Simulation summary

With HSE06-D3(BJ)//r2SCAN+rVV10 with a CCSD(T) cluster correction, we obtain for the reaction SbH3(g) → SbH2* + H* (dissociative adsorption) at two bonded surface atoms (bare Si and bare Si) on otherwise H-covered Si(110) (1.25 nm² cell) (remark: r2SCAN+rVV10 missed its lab check on barriers) an activation barrier (from the adsorbed state) of 0.21 eV, a transition-state energy (relative to the separated reactants) of -0.32 eV and a reverse barrier of 2.56 eV.

Calculations on the ligand transfer O* + NbF5 → O-NbF4* + F*, which hands F to a top Si atom (originally bonded to 4 O) on a-SiO<sub>2</sub> carrying 1.4 free OH nm⁻² (1.45 nm² slab cell) with rev-vdW-DF2//r2SCAN+rVV10 (remark: not checked against measurements; a lower path may exist; one patch of a glass that a learned potential made; the site is in a strained three-membered ring; the surface is metastable, as it has a lower form) yield an activation barrier (from the adsorbed state) of 1.11 eV, a transition-state energy (relative to the separated reactants) of 0.26 eV, a reverse barrier of 1.45 eV and an overall barrier (largest rise from any state to a later one) of 1.11 eV.